{"formula": "NaCaCdInBr6", "sg": "R3", "xc": "optPBE-vdW", "formation energy [eV/atom]": -1.58}
{"formula": "TiSb2", "sg": "P4/nmm", "xc": "MS1", "formation energy [eV/atom]": -0.29}
{"formula": "Sc2SnTe4", "sg": "Cmmm", "xc": "r2SCAN", "formation energy [eV/atom]": -0.98}
{"formula": "MoTa4NbC6", "sg": "P3m1", "xc": "rMS-RPBEl", "formation energy [eV/atom]": -0.46}
{"formula": "Ti3Al3Si2C4", "sg": "P-3m1", "xc": "r2SCAN", "formation energy [eV/atom]": -0.38}
{"formula": "RbNaAg2Se2", "sg": "P-3m1", "xc": "WC", "formation energy [eV/atom]": -0.67}
{"formula": "YAgTe2", "sg": "P3m1", "xc": "SCAN+rVV10", "formation energy [eV/atom]": -1.00}
{"formula": "TaNiCu4", "sg": "F-43m", "xc": "SevenNet-l3i5 (machine-learned potential)", "formation energy [eV/atom]": 0.01}
{"formula": "Cs2NaLi3F6", "sg": "C2", "xc": "r²SCAN+D3(BJ)-ATM", "formation energy [eV/atom]": -3.01}
{"formula": "Na2YInO4", "sg": "P2/m", "xc": "HSE06", "formation energy [eV/atom]": -2.26}
{"formula": "KRbLaYS4", "sg": "P2/m", "xc": "r2SCAN", "formation energy [eV/atom]": -2.19}
{"formula": "InSi2", "sg": "R-3m", "xc": "r2SCAN", "formation energy [eV/atom]": 0.27}
{"formula": "ScInTe2", "sg": "P63/mmc", "xc": "HSE06", "formation energy [eV/atom]": -1.01}
{"formula": "LaPdGe2Si", "sg": "I4mm", "xc": "optB88-vdW", "formation energy [eV/atom]": -0.60}
{"formula": "Zn2AsBr", "sg": "I-42d", "xc": "optPBE-vdW", "formation energy [eV/atom]": -0.54}
{"formula": "PtTe", "sg": "R3m", "xc": "TM", "formation energy [eV/atom]": -0.24}